First-principles data

triclinic Mn16FeCr7O32 in P-1 by HSE (remark: the magnetic order is undecided) => largest atomic moment 4.03 μB, magnetisation 0.34 T, lead of parallel spins over the best other order -54 meV per magnetic atom
monoclinic NiGe8As7Te20 in Cm by r2SCAN+rVV10 => largest atomic moment 1.09 μB, magnetisation 0.00 T, size of the spin polarisation at Fermi level 0.00 %, lead of parallel spins over the best other order -5 meV per magnetic atom